DFT results

| formula | space group | functional | L* | CIELAB a* | CIELAB b* | CIELAB chroma C* |
|---|---|---|---|---|---|---|
| monoclinic BiIn2SnSe4 | #10 | r2SCAN+rVV10 | 80 | 0.00 | 0.00 | 0.00 |
| orthorhombic HfMoAl | #74 | r2SCAN | 81 | 0.00 | 1 | 1 |
| cubic CuCr2Se4 | #227 | r2SCAN | 65 | -1 | -1 | 2 |
| Fe2Rh | P-3m1 | r2SCAN | 79 | 4 | 0.00 | 4 |
| hexagonal Ta2VB6 | #191 | r2SCAN | 81 | 1 | 8 | 8 |
| orthorhombic La2IrZn5 | #63 | r2SCAN | 82 | 1 | 5 | 5 |
| tetragonal Ag6GaSb | #123 | r2SCAN | 82 | 6 | -1 | 6 |
| orthorhombic NiZnGa | #38 | r2SCAN | 72 | 8 | 4 | 9 |